According to PBEsol, PbBa (space group Cmcm, orthorhombic) (-1.6% biaxial strain in the (001) plane) has an E_strain of 3.736 meV atom⁻¹ and a half-trace of the in-plane stress tensor (compression negative) of -0.956 GPa.

According to r²SCAN, Mg₃P₂ (magnesium phosphide) (space group Pn3̄m, cubic) (+1.5% biaxial strain in the (111) plane) has an E_strain of 4.002 meV atom⁻¹ and a half-trace of the in-plane stress tensor (compression negative) of 1.958 GPa.

According to MACE-MPA-0 (machine-learned potential), ZrWGa6 (space group C2/m) (-1% biaxial strain in the (010) plane) has an E_strain of 1.606 meV atom⁻¹ and a half-trace of the in-plane stress tensor (compression negative) of -1.625 GPa.

According to PET-OMat-S (machine-learned potential), ZnMgTe₂ (space group P3m1, trigonal) (+1% biaxial strain in the (0001) plane) has an E_strain of 1.375 meV atom⁻¹ and a half-trace of the in-plane stress tensor (compression negative) of 0.686 GPa.